Computed values

Task: estimate the DFT-PBEsol result for Hf substituting for Zr in ZrTiN2 (P4/mmm) (dopant: Hf, 12.5%).
Answer: density of states within about 0.4 eV of the Fermi level 0.398 states/eV per atom